First-principles data

[HSE06] SbGaO2Se in No. 99, under biaxial strain of +1.5% in the (001) plane: lowest photon energy hν with α ≥ 10 μm⁻¹ = 3.008 eV, reflectivity at 589 nm = 24.43 %, index of refraction n for 589 nm light = 2.955, extinction coefficient at 589 nm = 0.000, index of refraction n for 193 nm light = 1.948, extinction coefficient at 193 nm = 1.857
[r2SCAN] Au2SrGeS2Se2 in No. 18, P21212-ordered, unlike-pair fraction 54%: volume per atom = 26.2 Å3/atom
[PET-OMat-S (machine-learned potential)] Cu2LuGeP in No. 107: E_f = -0.49 eV atom⁻¹
[PET-OMat-S (machine-learned potential)] TiCoIrAg in P4222 (remark: without LO-TO splitting): ω_max(Γ) = 344 1/cm
[r²SCAN+D3(BJ)] Bi2CuKO2S2 in No. 115: electron effective mass m* = 0.24 m₀
[MACE-MPA-0 (machine-learned potential)] Pb3Ge5 in No. 160: arithmetic mean of the Voigt and Reuss shear moduli = 6.39 GPa, E_Hill = 18.17 GPa, stiffness matrix element C11 = 61.43 GPa, stiffness matrix element C12 = 27.77 GPa, stiffness matrix element C13 = 28.28 GPa, stiffness matrix element C33 = 59.55 GPa
[LDA] Np2Pt2Tl in P4/mbm (remark: not the ground state): magnetic moment per atom = 1.44 μB per atom
[PBEsol] Ta2W3Ga in Cmmm: volume per atom = 16.1 Å3/atom
[LDA] CO2 in Pbcn, at 6 GPa (remark: doubtful): reciprocal of the direction-averaged inverse hole effective mass = 1.916 m₀
[PET-OMat-S+D3(BJ) (machine-learned potential)] FeC4N6 in No. 136: E_f = 0.22 eV atom⁻¹
[LDA+U+SOC] americium oxybromide (AmOBr), freestanding sheet, both in-plane lattice constants changed by +1.5%: ionization potential (IP) = 6.42 eV
[PBEsol] Au5Ag4Bi in P3m1: volume per atom = 20.4 Å3/atom
[r2SCAN] MoCd12 in Im-3: DOS within ~0.4 eV of EF = 0.404 states/eV per atom
[r2SCAN] MoZrHfO6 in No. 8: unit-cell edge length a = 15.47 Å, cell parameter along the b axis = 3.313 Å, unit-cell parameter c = 4.062 Å, density ρ = 7.623 g/cm³, average nearest-neighbor distance = 2.068 Å, conventional unit cell angle β = 104.9 deg
[PBEsol+DMFT] Al5Cu3Ru in No. 119, uniaxial strain ε = +1.2% along [100]: theoretical bandgap = 0.00 eV
[r2SCAN] Pb3ZnLa5 in No. 193, under biaxial strain of +0.8% in the (0001) plane: (0001) out-of-plane strain = -0.749 %
[r2SCAN] Cs2SH2Br4 in No. 139: E_f = -0.67 eV atom⁻¹
[mBEEF] C3H6N10O3 in No. 1, P = 8 GPa (remark: doubtful): electron effective mass m* = 4.63 m₀
[r2SCAN] Pb3GaIr4La2 in No. 115: E_f = -0.35 eV atom⁻¹
[r2SCAN] RuRhNiAg in Cmm2: DOS within ~0.2 eV of EF = 1.270 states/eV per atom, average Fermi velocity = 2.982 10⁵ m/s
[r2SCAN] ordered PbCd0.5Zn0.5Se2 in No. 156: reciprocal of the direction-averaged inverse hole effective mass = 0.712 m₀
[r2SCAN] dibarium trisilicate (Ba2Si3O8) in No. 4, under biaxial strain of -0.75% in the (001) plane: unit-cell edge length a = 12.38 Å, cell parameter along the b axis = 4.657 Å, unit-cell parameter c = 14.07 Å, density ρ = 3.995 g/cm³, average nearest-neighbor distance = 1.772 Å, distance from oxygen to the closest atom in its first coordination shell = 1.580 Å; vs measured: unstrained Ba2Si3O8 (orthorhombic): density 3.93 g/cm³
[SevenNet-0 (machine-learned potential)] ordered Ta0.5Nb0.5Pt7 in No. 2: incompressibility = 236 GPa
[rVV10] Nb2Hf2S7Te in Pm: incompressibility = 43 GPa